At the rVV10 level, Nb$_{2}$Sn$_{2}$Te$_{5}$SSe$_{2}$ (space group Cm) (remark: doubtful: the cell and its end members may not have kept one structure) shows a ΔH$_{mix}$ relative to NbSnS$_{3}$Se (Pm) and NbSnTe$_{3}$Se (Pm) of 10.30 meV/atom.